DFT results

compound & space group & case & functional & result \\
\hline
Sn2HfF8 & C2/m & -0.75% biaxial strain in the (001) plane & rev-vdW-DF2 & lattice constant a 10.14 Å; lattice constant b 7.565 Å; lattice constant c 5.108 Å; density 5.050 g/cm³; mean distance to the nearest neighbour 2.066 Å; shortest distance from Hf to its first shell of neighbours 1.996 Å \\
Ni$_3$CuAg$_6$Ru$_6$ & Fmm2, No. 42 & +6.75% shear strain between [001] and [100] & HSE & calculated band gap 0.0 eV \\